Computed values

* In$_2$B (space group P2$_1$/m): DFT-r2SCAN calculated density 6.11 g/cm³, cohesive energy 3.61 eV per atom, DOS(E$_F$) 0.31 per eV per atom
* D023 ZrAl3 (space group I4/mmm): DFT-r2SCAN calculated density 4.15 g/cm³, energy relative to competing phases -70 meV atom⁻¹, cohesive energy 4.64 eV per atom, DOS(E$_F$) 0.24 per eV per atom; vs experiment: density 4.098 g/cm³ (X-ray density)
* Y$_2$Fe$_3$Ir (space group P6$_3$/mmc): DFT-r2SCAN calculated density 8.66 g/cm³, cohesive energy 5.18 eV per atom, DOS(E$_F$) 0.551 per eV per atom
* CrFe$_2$NiB$_4$ (space group Pmma): DFT-r2SCAN calculated density 6.84 g/cm³, energy relative to competing phases 11 meV atom⁻¹, cohesive energy 5.58 eV per atom, DOS(E$_F$) 0.36 per eV per atom
* LiO$_2$ (space group R$\bar{3}$m): r2SCAN+rVV10 calculated density 2.43 g/cm³, energy relative to competing phases 32 meV atom⁻¹, cohesive energy 3.45 eV per atom, DOS(E$_F$) 0.26 per eV per atom
* Co2Si3O8 (space group I212121): DFT-r2SCAN calculated density 3.29 g/cm³, energy relative to competing phases 73 meV atom⁻¹, cohesive energy 5.94 eV per atom
* Cu2SnPS4F (space group Cmc21): r2SCAN+rVV10 calculated density 4.34 g/cm³, energy relative to competing phases 56 meV atom⁻¹, cohesive energy 3.85 eV per atom
* Ti$_2$RuO$_5$ (space group Pmn2$_1$): r2SCAN+U calculated density 5.39 g/cm³, energy relative to competing phases 60 meV atom⁻¹, DOS(E$_F$) 0.15 per eV per atom
* ScMoN$_2$ (space group P$\bar{1}$): DFT-r2SCAN calculated density 6.68 g/cm³, energy relative to competing phases -11 meV atom⁻¹, cohesive energy 6.19 eV per atom
* Ba$_3$CaSi$_2$O$_8$ (space group P$\bar{3}$m1): DFT-r2SCAN calculated density 4.95 g/cm³, energy relative to competing phases -9 meV atom⁻¹, cohesive energy 6.16 eV per atom
* Ge$_2$WO$_7$ (space group P2$_1$/c): r2SCAN+rVV10 calculated density 7.01 g/cm³, energy relative to competing phases 47 meV atom⁻¹, cohesive energy 5.67 eV per atom
* MgSb$_5$ (space group P$\bar{3}$m1): r2SCAN+rVV10 calculated density 5.89 g/cm³, energy relative to competing phases 25 meV atom⁻¹, cohesive energy 2.74 eV per atom, DOS(E$_F$) 0.10 per eV per atom
* AgFeS2 (space group Pna21): DFT-r2SCAN calculated density 4.54 g/cm³, energy relative to competing phases -29 meV atom⁻¹, cohesive energy 3.80 eV per atom; vs experiment: AgFeS2 (chalcopyrite, I-42d): density 4.53 g/cm³
* Bi$_2$FeTe$_5$ (space group P2$_1$/c): r2SCAN+rVV10 calculated density 7.07 g/cm³, energy relative to competing phases 44 meV atom⁻¹, cohesive energy 2.98 eV per atom
* TiVO$_4$(NO$_3$) (space group P2$_1$/c): r2SCAN+rVV10 calculated density 2.86 g/cm³, energy relative to competing phases 28 meV atom⁻¹, cohesive energy 5.41 eV per atom
* CdPo (space group P63mc): DFT-PBEsol calculated density 7.13 g/cm³, energy relative to competing phases 5 meV atom⁻¹, DOS(E$_F$) 0.00 per eV per atom; vs experiment: CdPo (sphalerite, F-43m): density 7.2 g/cm³